β-phase Si3N4(0001) at coverages of 6.0 NH2 nm⁻² and 6.0 NH nm⁻², reaction N-H* + SiH3(NEt2) → N-SiH3* + HNEt2 (first ligand exchange), cell area 1.50 nm²
functional: HSE06-D3(BJ)//r2SCAN+rVV10
remark: not checked against measurements
initial-state adsorption energy ΔE_ads (negative if energetically favourable): -0.59 eV
E_rxn (non-interacting reactants to non-interacting products): -0.48 eV
reaction energy from isolated reactants to adsorbed products (before desorption): -0.78 eV
energy cost of releasing the product molecule from the surface into the gas phase: 0.30 eV

α-cristobalite SiO2(101) with 4.9 single silanols per nm², reaction O-GeH3* + H2O → O-GeH2(OH)* + H2 (co-reactant's ligand exchange; following O-H* + Ge2H6 → O-GeH3* + GeH4; the grafted Ge is bonded to one O of the surface; GeH3 = germyl), 1.63 nm² cell
functional: r2SCAN+rVV10
remark: not checked against measurements
initial-state adsorption energy ΔE_ads (negative if energetically favourable): -0.73 eV
E_rxn (non-interacting reactants to non-interacting products): -0.62 eV
reaction energy from isolated reactants to adsorbed products (before desorption): -0.70 eV
energy cost of releasing the product molecule from the surface into the gas phase: 0.09 eV